PBE0-D3(BJ)//ωB97X-D3(BJ) run on the gas-phase dissociative electron attachment e⁻ + BH(OMe) → BH⁻ + OCH3 (remark: not checked against measurements) finished: 0 K thermochemical threshold energy = 4.88 eV
r2SCAN-D4//ωB97X-D3(BJ) run on the gas-phase dissociative electron attachment e⁻ + AlH2(nPr) → AlH2 + nPr⁻ (remark: not checked against measurements) finished: 0 K thermochemical threshold energy = 3.18 eV